Calculated properties

amorphous In-Ga-Zn oxide (In:Ga:Zn = 2:1:1), In atom (bonded to 4 O and 1 H; to 5 O without the defect; 1.98 Å from the defect) at interstitial H (charge -1; as H on metal; nearest metals In at 1.9 Å, In at 2.0 Å, Ga at 3.2 Å, Ga at 3.3 Å and In at 3.3 Å) by r2SCAN meta-GGA (remark: such values missed their lab check, which had only other elements; a learned potential made the glass; usually not the lowest form at this charge; the sign means little, as η is near 1) -> ¹¹⁵In C_Q 328 MHz, quadrupole asymmetry parameter η 0.95
an isolated pair of neutral In and Ir atoms, lowest electronic state found, relative to the separate atoms by scalar-relativistic PBE0 (remark: not checked against measurements) -> interatomic potential at 0.9 Å 462.2 eV, interatomic potential at 1 Å 291.4 eV
underdense amorphous InGaZnO₄ of density 5.24 g/cm³, Ga atom (neighbours O at 1.84, 1.84, 1.90 and 1.92 Å; nearest metal Zn at 3.02 Å; 4.48 Å from the defect) at an O vacancy (charge +1; the missing O was bonded to 1 In and 3 Zn; nearest metals In at 1.9 Å, Zn at 2.3 Å, Zn at 2.3 Å, Zn at 2.5 Å and Ga at 3.8 Å) by LAK on r²SCAN geometries (remark: a learned potential made the glass; this form is never the stable one in HSE06) -> spin-up minus spin-down s-electron count in the atomic PAW sphere 0.006 electrons, p spin population ρ_p inside the atom's PAW sphere 0.005 electrons, net spin of d character in the atom's projector augmented-wave sphere 0.001 electrons
RhTe (P63/mmc), r2SCAN structure by r²SCAN + SOC -> areal ballistic conductance for transport normal to the (0001) plane 0.833 ×10¹⁵ S/m², areal ballistic conductance for transport normal to the (101̄0) plane 0.627 ×10¹⁵ S/m², areal ballistic conductance for transport normal to the (112̄0) plane 0.641 ×10¹⁵ S/m², areal ballistic conductance for transport normal to the (101̄1) plane 0.672 ×10¹⁵ S/m²
gaseous AlCl(NH2)2, name: diamidochloroaluminium by ωB97M-V//ωB97X-D3(BJ) (remark: not checked against measurements; the ion is at best metastable) -> AEA -0.13 eV, vertical detachment energy of the anion 1.13 eV
TiSi2 (Fddd), randomly placed B atoms on Si sites, 6.2 per 100 lattice sites, or 9% of the Si sites by DFT (PBEsol) -> minimum B–B nearest-neighbor distance 1.71 angstrom, shortest B–Ti distance 2.35 angstrom, shortest B–Si distance 1.97 angstrom, minimum Ti–Ti nearest-neighbor distance 2.92 angstrom, shortest Ti–Si distance 2.40 angstrom, minimum Si–Si nearest-neighbor distance 2.38 angstrom
HCl adsorbed on the clean Ir(111) surface, 0.98 intact molecules per nm² by RPA@PBEsol//r²SCAN+rVV10 (remark: not checked against measurements; at best metastable, as a reacted form is lower in r2SCAN+rVV10) -> ΔE_ads (negative means binding) -0.11 eV
cluster of 5 Sn atoms on adsorbate-free Si(100) in the p(2×2) buckled-dimer reconstruction, lowest-lying isomer found, unreacted with the support by r²SCAN+rVV10 (remark: this method missed its lab check; may include a change of the surface itself; the flat form isn't level) -> energy released per atom when isolated adatoms aggregate into the cluster (positive if exothermic) 0.37 eV, energy to remove one atom from the cluster as an isolated adatom 0.68 eV
H_i near the a-Al₂O₃/a-In₃GaZn₂O₈ interface, depth of 5.3 Å in amorphous In₃GaZn₂O₈ from interface 1, 1 O neighbor(s) in charge state +1, 1 In and 1 Zn neighbor(s) in charge state -1 by TASK (remark: one site in one model; one charge is only metastable; the same calculation in HSE06 missed its lab check) -> +1/-1 CTL referenced to the VBM of amorphous In₃GaZn₂O₈ 2.65 eV
thiophene adsorbed on bare Rh(111), coverage 1.01 per nm², intact by r²SCAN+rVV10 (remark: at best metastable, as a reacted form is lower in r2SCAN+rVV10) -> min. d(S–Rh), adsorbate S to surface Rh 2.26 angstrom, min. d(C–Rh), adsorbate C to surface Rh 2.08 angstrom, largest S-C bond length change upon adsorption 0.091 angstrom, largest adsorption-induced change in C-C bond length 0.060 angstrom
densified amorphous SiO₂ network, one Kr atom, at the minimum-energy site of one simulation cell, centre 2.77 Å from the closest atom of the guest-free glass, closest contact Kr···O = 2.93 Å by r²SCAN+rVV10 (remark: not checked against measurements; the glass is a bond-switching model) -> E(host + dissolved gas) − E(host) − E(free gas) 0.25 eV, zero-point vibrational energy (ZPVE) correction to the solution energy 0.02 eV
diamond-cubic Ge (Fd3̄m, no. 227), F-vacancy pair (Fᵢ–v(Ge)), expt. lattice, Q = +1 by r2SCAN meta-GGA (remark: such values missed their lab check; one k-point can split like atoms by about 0.3 eV) -> initial-state Ge 2p core-level shift ΔE_B with respect to the perfect crystal for the atom at 3.9 Å from the defect centre 0.28 eV, average change in germanium 2p binding energy from its perfect-crystal value for 2 atoms 4.2 Å from the defect center (initial-state approximation) 0.16 eV, average change in germanium 2p binding energy from its perfect-crystal value for 2 atoms 4.3 Å from the defect center (initial-state approximation) 0.10 eV
dissociation of SiBr₃I* into SiBr₃* and I* on the Si-terminated TiSi(210) surface (lattice parameters b < c < a) by r²SCAN+rVV10//rev-vdW-DF2 (remark: not checked against measurements) -> reaction energy with each species adsorbed separately -1.85 eV
CdTe (F4̄3m, no. 216), under uniaxial tension along [100], all other stress components relaxed by r2SCAN meta-GGA -> strain energy at 1% tensile strain 0.3 meV/atom, strain energy at 2.5% tensile strain 1.7 meV/atom, strain energy at 5% tensile strain 6.9 meV/atom, strain energy at 7.5% tensile strain 16.1 meV/atom, strain energy at 10% tensile strain 29.3 meV/atom, strain energy at 12.5% tensile strain 46.7 meV/atom
the gas-phase dissociative electron attachment e⁻ + iPr-fmd → (CH3)2CHNCNCH(CH3)2⁻ + H, parent molecule: the neutral radical of the N,N'-diisopropylformamidinato ligand by r²SCAN-D4//ωB97X-D3(BJ) (remark: not checked against measurements) -> thermodynamic threshold energy at 0 K 1.77 eV
OH-terminated amorphous HfO₂ (6.7 OH nm⁻²), reaction O-H* + HfI4 → O-HfI3* + HI at a full inhibitor layer of butylphosphonic acid (bound by BuPO3H2 + OH* → PC4H10O3* + H2O; 3.3 per nm²), cell footprint 1.19 nm² by optB88-vdW//r²SCAN+rVV10 (remark: not checked against measurements; from a constrained structure, not a true saddle; one patch of a glass that a learned potential made; the true top may be higher) -> transition-state energy relative to the separated reactants 0.60 eV, ΔE‡ (from the adsorbed state) 1.40 eV, transition-state energy difference between the inhibited and uninhibited surfaces (inhibited − uninhibited, each at its best site) 2.58 eV
alpha-quartz GeO₂, F at the O position (FO), most stable geometry for each charge state by r2SCAN meta-GGA (remark: not checked against measurements) -> E(+/-) - E_VBM 3.30 eV, pressure coefficient of ε(+1/-1) − E_V 10 meV/GPa, shift per unit pressure of the (+1/-1) trap depth measured from the conduction band edge, E_C − E_T 31 meV/GPa
Ni3Sn-type ZrNi₃, r²SCAN geometry by r²SCAN + SOC -> areal ballistic conductance for transport normal to the (0001) plane 0.337 ×10¹⁵ S/m², areal ballistic conductance for transport normal to the (101̄0) plane 0.177 ×10¹⁵ S/m², areal ballistic conductance for transport normal to the (112̄0) plane 0.178 ×10¹⁵ S/m², areal ballistic conductance for transport normal to the (101̄1) plane 0.270 ×10¹⁵ S/m²
dissociation of gaseous Ir(CO)₃(NO)⁻ into Ir(CO)₂(NO)⁻ and CO by ωB97M-V//ωB97X-D3(BJ) (remark: not checked against measurements) -> dissociation energy (T = 0 K) 0.57 eV
amorphous In-Ga-Zn oxide (In:Ga:Zn = 1:3:2), Zn atom (bonded to 4 O at 1.97 to 2.11 Å), defect-free, quenched sample 4 by LAK on r²SCAN geometries (remark: such values missed their lab check; a learned potential made the glass; the sign means little, as η is near 1) -> nuclear quadrupole coupling constant C_Q of ⁶⁷Zn 15.0 MHz
dissociative ionization of gas-phase WO₂F by electron impact to give WOF⁺ + O + 2e⁻ by PBE0-D3(BJ)//ωB97X-D3(BJ) (remark: not checked against measurements) -> thermodynamic threshold energy at 0 K 15.79 eV
pre-reactive complex for the oxidative addition reaction IrCl(CO)₃ + NH₃ → IrH(NH₂)Cl(CO)₃ in the gas phase, spin multiplicity 1 by r²SCAN-D4//ωB97X-D3(BJ) (remark: not checked against measurements) -> H_rel (298 K, separated reactants as zero) -31.2 kJ/mol
RuCp2 adsorbed on fluorinated β-Ga2O3(010), with 2.9 terminal F and 8.7 bridging F per nm², 0.73 intact molecules per nm² by r²SCAN+rVV10 (remark: the surface is metastable, as it has a lower form; a bond of the surface opens) -> min. d(Ru–Ga), adsorbate Ru to surface Ga 2.63 angstrom, largest Ru-C bond length change upon adsorption 0.059 angstrom, largest adsorption-induced change in C-C bond length -0.012 angstrom
substitutional C at a top-layer Si site of the Si-terminated CoSi₂(111) surface by BEEF-vdW on rescaled rev-vdW-DF2 geometries (remark: the same calculation in rev-vdW-DF2 missed its lab check on pure metals; the thin clean slab is slightly more stable with its upper planes slid; reference state: a whole plane shifted sideways, so it may depend on the slab's size) -> segregation energy E_seg with respect to the same type of site at a depth of 6.1 Å (negative if this site is favoured) -0.57 eV